DFT results

[HSE12s+SOC] Pt₂B (P6₃/mmc), Pb_Pt defect, substituted fraction x = 1/16: electronic density of states near the Fermi level (within about 0.4 eV) = 0.299 states/eV per atom